B2 Co1 La1 (Cc) by HISS+SOC => calculated energy gap 0.00 eV
Cr3Si-type V<sub>3</sub>Pt by HSE06 => calculated energy gap 0.00 eV; vs experiment: band gap 0 eV (A15, a metal, no gap)
HfGaAl (P4/nmm), (100) surface, 9.6 Å film by LDA => calculated energy gap 0.00 eV
Al2 Pd1, slab cut parallel to the (110) plane, thickness of about 15 Å, with substitution of the outermost Al by Si by HSE06 => calculated energy gap 0.00 eV
H1 K1 Sn1(010) surface (P2<sub>1</sub>/m), film thickness 9.2 Å by PBEsol => calculated energy gap 0.30 eV
Fe2 Ir1(100) surface (C2/m), film thickness 16.7 Å by HSE06 => calculated energy gap 0.00 eV
Rb2LiAs (Cmcm), (010) surface, 20.5 Å film by PBEsol => calculated energy gap 0.00 eV
Nb2VCr (C2) by r²SCAN => calculated energy gap 0.00 eV